* hydroxylated α-Al2O3(0001) (15.3 bridging OH/nm²), Cl atom (bonded to Si; accepting 2 H bonds from O; one of 2 alike) of intact adsorbed Si2Cl6, coverage 0.73 per nm²: HSE06 ΔSCF on r2SCAN+rVV10 geometries (remark: its lab check passed, but had no case like this; partly dissociated, with a bond stretched by over 18%; a bond of the surface opens) chlorine 2p3/2 ionisation energy referred to the adsorbate-free surface's vacuum level after calibration against a single measured line 202.12 eV
* isolated neutral Sr–Pd atom pair, lowest electronic state found, spin-unrestricted: scalar-relativistic LDA (remark: unlike r2SCAN's) net unpaired electron count at an internuclear distance of 0.45 Å 2, net unpaired electron count at an internuclear distance of 0.6 Å 0.00, net unpaired electron count at an internuclear distance of 0.7 Å 0.00
* B2 CuBe: r2SCAN + Boltzmann transport (remark: this method missed its lab check) carrier mean free path of the electrons at 295 K, as the ρλ product over the electron-phonon resistivity 16.5 nm, electronic mean free path at 295 K, weighted by contribution to the current 17.2 nm
* SiH2I2 adsorbed on the Mo(111) surface: detailed balance with unit sticking on rev-vdW-DF2 (remark: this method missed its lab check on binding energies; some starts fell apart, so it may be short-lived) log10 of the thermal desorption rate constant k_des in s⁻¹ at 200 °C 3.0, log10 of the thermal desorption rate constant k_des in s⁻¹ at 300 °C 5.2, log10 of the thermal desorption rate constant k_des in s⁻¹ at 400 °C 6.8